Computed values

r2SCAN+rVV10//rev-vdW-DF2 gives CH3CH2C adsorbed on Si-terminated tetragonal MoSi2(112) (remark: the same calculation in rev-vdW-DF2 missed its lab check) an E$_{form}$ using CH$_{4}$ gas and H$_{2}$ gas as references of 2.15 eV.

r2SCAN+rVV10//rev-vdW-DF2 predicts that the CH$_{2}$C(C)CH$_{2}$ adsorbate on Mo(111) (remark: the same calculation in rev-vdW-DF2 missed its lab check) has an E$_{form}$ using CH$_{4}$ gas and H$_{2}$ gas as references of 3.21 eV.

hybrid DFT (HSE06) predicts that O_i defect in amorphous In-Ga oxide, cation ratio In:Ga = 2:1 (mean over 3 sites with 1 In + 2 Ga around the defect's anion, Fermi level at the conduction band minimum, against ½O2) (remark: a learned potential made the glass; not checked against measurements, and a related check on crystals missed) has an E^f (q = -2) of -0.31 eV.

HISS gives H_i near the Al$_{2}$O$_{3}$/GaN(0001) interface (3.5 Å into the GaN from interface 2, the N face, (000-1), of GaN against Al2O3, bonded to 1 N at charge +1, bonded to 3 Ga at charge -1, Fermi level at the VBM of GaN, against H2 molecules) (remark: one site in one model; the H stays a proton, with its electrons on the stack's own atoms; not checked against measurements) a defect formation energy E$_{f}$ for q = 0 of 2.90 eV.

r2SCAN+rVV10//rev-vdW-DF2 predicts that Ta(CO) adsorbed on N-terminated ε-TaN(10-11) (remark: the same calculation in rev-vdW-DF2 missed its lab check) has a ΔE$_{f}$ [Ta(s), CH$_{4}$(g), H$_{2}$O(g), H$_{2}$(g) reference] of 1.41 eV.

RPBE//rev-vdW-DF2 predicts that cyclo[C(CH$_{2}$CH$_{3}$)(SiCl$_{2}$)CHCHCHCH]* on Ni-terminated δ-Ni$_{2}$Si(100) (b < a < c setting) (remark: the same calculation in rev-vdW-DF2 missed its lab check) has an E$_{f}$ (vs. CH$_{4}$(g), SiH$_{4}$(g), HCl(g), H$_{2}$(g)) of 5.81 eV.

r2SCAN+rVV10//rev-vdW-DF2 gives cyclo[CCCHCHCHCH](ads) on Ir(211) (remark: the same calculation in rev-vdW-DF2 missed its lab check) an E$_{form}$ using CH$_{4}$ gas and H$_{2}$ gas as references of 5.93 eV.

optB88-vdW//rev-vdW-DF2 predicts that RuF on B/Ru(0001) at an B precoverage of 23.6 atoms/nm² (1.02 nm² surface supercell) (remark: the same calculation in rev-vdW-DF2 missed its lab check on clean surfaces; the layer has a lower arrangement that the search missed; the search may have missed a lower arrangement of the layer) has a formation energy referenced to solid Ru and gas-phase HF and H$_{2}$ of -0.86 eV and an E$_{ads}$ − E$_{ads}$(clean surface), positive if weaker of -0.98 eV.

r2SCAN+rVV10//rev-vdW-DF2 predicts that TiH adsorbed on the N/Ti termination of TiN(100) (remark: the same calculation in rev-vdW-DF2 missed its lab check) has a formation energy referenced to solid titanium and H$_{2}$ gas of 1.37 eV.

RPBE//rev-vdW-DF2 predicts that COH adsorbed on Rh(211) (remark: the same calculation in rev-vdW-DF2 missed its lab check) has a formation energy relative to CH$_{4}$(g), H$_{2}$O(g) and H$_{2}$(g) of 1.50 eV.

r2SCAN+rVV10//rev-vdW-DF2 gives Cp adsorbed on Ni(111) (remark: the same calculation in rev-vdW-DF2 missed its lab check) an E$_{form}$ using CH$_{4}$ gas and H$_{2}$ gas as references of 4.78 eV.

RPBE//rev-vdW-DF2 predicts that adsorbed SiICH$_{2}$CHCH$_{2}$ on the Si-terminated (011) facet of PtSi (axes chosen so that b < a < c) (remark: the same calculation in rev-vdW-DF2 missed its lab check) has an E$_{f}$ (vs. CH$_{4}$(g), SiH$_{4}$(g), HI(g), H$_{2}$(g)) of 1.75 eV.

HSE06 (relaxed in HSE06) gives Cl on O's site in amorphous Ga2O3 (at an O site originally bonded to Ga at 1.83 Å, Ga at 1.91 Å, Ga at 1.92 Å, Fermi level at the conduction band minimum, against ½Cl2 and ½O2) (remark: a learned potential made the glass; not checked against measurements; one site in one model) an E^f (q = +1) of 3.24 eV.

HISS predicts that a near-interface Si vacancy in SiO$_{2}$/Si$_{0.75}$Ge$_{0.25}$(001) with the Si$_{0.75}$Ge$_{0.25}$ strained to match Si (8.9 Å into the Si0.75Ge0.25 from interface 2, at a site bonded to 1 Ge + 3 Si, Fermi level at the VBM of Si0.75Ge0.25, against Si) (remark: one site in one model; not checked against measurements) has a defect formation energy E$_{f}$ for q = +2 of 4.42 eV and a defect formation energy E$_{f}$ for q = 0 of 4.36 eV.

optB88-vdW//rev-vdW-DF2 gives COH adsorbate on Mo$_{5}$Si$_{3}$(110), Si-terminated (remark: the same calculation in rev-vdW-DF2 missed its lab check) a formation energy relative to CH$_{4}$(g), H$_{2}$O(g) and H$_{2}$(g) of 1.37 eV.

hybrid DFT (HSE06) gives low-density a-InGaZnO$_{4}$ containing one V_O, ρ = 5.53 g cm⁻³ (5 sites averaged, 2 In and 1 Ga around the O site, E$_{F}$ at the conduction band minimum, chemical potential referenced to ½O$_{2}$) (remark: a learned potential made the glass; not checked against measurements; some of its traps are shallow in r2SCAN, and may ionise in a larger cell) an E^f (q = 0) of 2.90 eV.